Simulation summary

Formula	Space group	Functional	Shear modulus of elasticity [GPa]	Modulus of elasticity [GPa]
BiTeSe3	P1	r2SCAN+rVV10	8	22
Na4Ti5O12	C2/m, no. 12	r²SCAN	44	110
Mn6Si2B	P-62m, no. 189	PBEsol	116	289
HfTaB2	Pmmn, no. 59	r²SCAN	182	435
Lu7Y8MnO16(O2)8	P1, no. 1	r²SCAN	64	167
GdCuGa2	Cmcm, no. 63	r²SCAN	53	133
orthorhombic Y2W3O12	Pbcn, no. 60	r2SCAN+U	17	44
Na2FeAlSi4O12	C2, no. 5	r2SCAN+U	78	195